crystal & space group & method & result \\
\hline
Fe3Si & Fm-3m & DFT (PBEsol) & average current spin polarisation with electron–phonon scattering alone 11 %; maximum current spin polarization in any direction (electron–phonon scattering only) 11 %; absolute value of the average spin polarisation of the phonon-limited current 11 % \\
Pd$_{2}$Th$_{5}$ & C2/c, no. 15 & r2SCAN meta-GGA & minimum eigenvalue of the electron-phonon resistivity tensor ρ$_{e}$-ph at 300 K 138.78 μΩ cm \\